First-principles data

MnCoFePt5Pd2Ni2 (Pm) was studied in DFT-r2SCAN, where its density of states N(E) averaged over approximately EF ± 0.4 eV equals 0.790 states/eV per atom, its spin polarization near the Fermi level equals -44.32 % and its maximum site-projected spin moment equals 3.852 μB.
Y3Au2Al (P4/mmm) was studied in DFT-r2SCAN, where its density of states N(E) averaged over approximately EF ± 0.4 eV equals 0.528 states/eV per atom.
Within vdW-DF-C09, a neutral H_i center in La2Ir4ZnGe3 (P-4m2) (30-atom cell, from the pure elements) (remark: doubtful: it includes the strain energy of another functional's geometry) is found to have a formation energy of -0.1 eV.
A neutral V_Sr center (next to 4 Rh and 4 Si) in Sr2Rh2GeSi (P4mm) (24-atom cell, from the pure elements) was studied in DFT-r2SCAN, where its formation energy equals 2.6 eV.
A (10-10)-oriented film of CaZnPb (about 12 Å thick, with In for the outermost Zn) was studied in DFT-r2SCAN, where its electron work function equals 4.5 eV.
Hf2AlN MAX phase was studied in DFT-r2SCAN, where its a equals 3.180 Å and its lattice parameter c equals 14.28 Å.
Within DFT-PBEsol, CuBSe2 (Pna21) is found to have a speed of sound (shear waves, polycrystal) of 3.052 km/s and an elastic Debye temperature θD of 396.1 K.
Within HSE12, a (100)-oriented SrHN surface (I4mm) (9.4 Å film) is found to have a CBM depth below vacuum of 1.2 eV.
Within DFT-PBEsol, KReCl5F (I4mm) is found to have a mean atomic volume of 36 Å^3/atom.
Within r²SCAN+D3(BJ)-ATM, the (100) surface of NaBTiO4 (I-4) (7.4 Å film) is found to have a surface energy of 2.0 J/m².
La3Rh2InGa2 (Amm2) was studied in DFT-PBEsol, where its mean atomic volume equals 23 Å^3/atom.
Within PET-MAD-S 1.6 (machine-learned potential), a (11-20)-oriented SrGeF surface (R-3m) (8.1 Å film) is found to have a surface energy of 0.7 J/m².
Within DFT-HSE06, IrCoAl2 (P4/mmm) (remark: doubtful: it includes the strain energy of another functional's geometry) is found to have a ΔEf of -0.9 eV atom⁻¹.
Within r²SCAN+SOC, MgHfSb (P4/nmm) is found to have a ΔEf of -0.5 eV atom⁻¹.
Within DFT-PBEsol, the (010) surface of Ca2LaTaO6 (C2/m) (11.7 Å film) is found to have an ionization energy of 5.4 eV.
Within DFT-HSE06, a (100)-oriented CoIn5 surface (I4/mcm) (6.9 Å film) (remark: doubtful: it includes the strain energy of another functional's geometry) is found to have a surface energy of 0.6 J/m².
Within DFT-PBEsol, the (10-11) surface of V2Pd2C (R-3m) (7.3 Å film) is found to have an electron work function of 4.4 eV.
Be2Ge2P3Sb (C2) was studied in DFT-PBEsol, where its calculated VBM–CBM gap equals 0.3 eV.
Within DFT-HSE06, a Ru_Ta center in M-type GdTaO4 (C2/c) (1 in 4) is found to have a substitutional energy of 8.0 eV.
Within BEEF-vdW, FrNa2Li3P2 (R-3m) is found to have an electron band mass of 0.17 m₀.
A neutral V_Fe center (site 1 of 2) in LuFe2 (P63/mmc) (36-atom cell) was studied in DFT-r2SCAN, where its density of states N(E) averaged over approximately EF ± 0.4 eV equals 0.799 states/eV per atom, its spin polarization near the Fermi level equals -45.44 %, its total spin magnetic moment of the cell equals 41.99 μB and its maximum site-projected spin moment equals 2.340 μB.
A sheet of BiInSb2Te6 (Pm) (2 layers) was studied in rev-vdW-DF2 (remark: doubtful), where its ionization energy equals 5.1 eV.
Within DFT-r2SCAN, a Bi_As center (6-fold site) in La2PtAs2 (P63/mmc) (1 in 12) is found to have an a of 4.395 Å, a lattice parameter c of 15.43 Å, a mean distance between the dopant and its 6 nearest neighbours of 3.255 Å and a volume change per atom of 1.402 %.
Within DFT (LDA), YAgHfS4 (Imma) is found to have a calculated widest gap in the density of states around EF of 0.587 eV and a calculated energy separation between the highest filled and lowest empty states of 0.587 eV.
Within DFT-HSE06, a (110)-oriented film of Ba2AuP (about 8 Å thick (on the ordered crystal's own axes), with Sb for the outermost P) is found to have a calculated VBM–CBM gap of 0.4 eV.
A sheet of InAlSe3 (R3m) (2 layers) was studied in rVV10, where its mean NN distance equals 2.519 Å, its thickness excluding van der Waals radii equals 16.22 Å and its average spacing between adjacent layers equals 9.674 Å.
NaAgTa2N4 (I-4) was studied in HSE12s, where its mean atomic volume equals 15 Å^3/atom.
A Li_Mg center in CaMg2Y3 (P4/mmm) (1 in 8) was studied in DFT-PBEsol, where its a equals 3.742 Å, its lattice parameter c equals 12.55 Å, its mean distance between the dopant and its 8 nearest neighbours equals 3.213 Å and its volume change per atom equals -0.421 %.
Within DFT-PBEsol, a neutral V_As center in CdSiAs2 (P-4m2) (32-atom cell, from the pure elements) is found to have a formation energy of 0.9 eV.
Within PET-MAD-S 1.6 (machine-learned potential), a Ru_Al center in β1-Cu3Al (Fm-3m) (1 in 8) is found to have a substitutional energy of 2.2 eV.
Within WC, NaGaSe2 (I-42d) (remark: doubtful: it includes the strain energy of another functional's geometry) is found to have a ΔEf of -0.8 eV atom⁻¹.
a (010)-oriented Hf3Mo2Pd surface (Cmmm) (13.7 Å film) was studied in DFT (LDA), where its calculated VBM–CBM gap equals 0.0 eV.